Computed values

Calculations on the a-Y2O3/GaN interface with r²SCAN with hybrid band edges (remark: a learned potential made the glass; this method failed a lab check: barrier for electrons) yield a conduction band discontinuity (Y2O3 relative to GaN) of 1.43 eV.